DFT results

compound, theory, remark, single-crystal elastic constant C44 [GPa], single-crystal elastic constant C55 [GPa], single-crystal elastic constant C66 [GPa], single-crystal elastic constant C15 [GPa], single-crystal elastic constant C25 [GPa], single-crystal elastic constant C35 [GPa]
Hägg carbide (Fe5C2), DFT-r2SCAN, elastically unstable, 133, 116, -6.6, 12.2, 13.0, 4.2